At the r2SCAN+rVV10 level, Cl2 on the clean rutile SnO2(110) surface (intact molecule, surface coverage 0.78 nm^-2) (remark: at best metastable, as a reacted form is lower in r2SCAN+rVV10) shows a closest bonding distance of adsorbate Cl to surface Sn of 2.73 angstrom and a largest Δr(Cl–Cl) upon adsorption of 0.090 angstrom.